aniline adsorbed on α-cristobalite SiO2(101) with 2.4 OSiMe3 and 2.4 OH per nm², molecularly adsorbed at 0.61 per nm²
functional: r²SCAN+rVV10
remark: distant slab atoms move, so it may depend on the cell's size; one of several forms of this termination
minimum H-bond length, surface O-H···N (H···acceptor distance): 1.85 Å
largest change in carbon-nitrogen bond length on adsorption: 0.019 Å